[r2SCAN+SOC] Tl2HgSiSe4 (I-42m), neutral Si vacancy, 32-atom cell, from the pure elements (remark: doubtful: it includes the strain energy of another functional's geometry): E_f = 3.4 eV